DFT results

crystal, space group, method, result
tetragonal NaCd2GaO4, I-42m, vdW-DF3-opt2, hole mass (harmonic mean over directions) 0.571 m_e
rhombohedral Mg2HgZn2S5, R3m, RS-DDH, calculated band gap 2.5 eV
orthorhombic Mg2MoO5, Cmcm, HSE06+BSE, binding energy of the lowest direct exciton 1.368 eV; energy of the lowest bright exciton 2.689 eV
monoclinic ordered Ge0.25Si0.75, P2/m, r2SCAN, volume 21 Å³/atom